Computed values

| Compound | Symmetry | Case | Functional | Remark | Result |
|---|---|---|---|---|---|
| α-Al2O3 | R-3c | La on Al's site next to interstitial Cu, charge +1, atom: Cu with 6 O at 2.02 to 2.12 Å and 2 Al at 2.17 to 2.26 Å, part of the defect | HSE06 ΔSCF on r2SCAN geometries | such values missed their lab check, which had only other elements | Cu 2p core-level binding energy shift relative to substitutional Cu on the Al site in charge state -2 2.76 eV |
| monoclinic hafnium(IV) oxide | P2$_{1}$/c, no. 14 | copper–lanthanum complex (Cu$_{i}$–La$_{Hf}$), charge -2, atom: Cu with 3 O at 1.94 to 2.44 Å and 4 Hf at 2.56 to 2.80 Å, part of the defect | HSE06 ΔSCF on r2SCAN geometries | such values missed their lab check, which had only other elements | Cu 2p core-level binding energy shift relative to substitutional Cu on the Hf site in charge state -3 2.29 eV |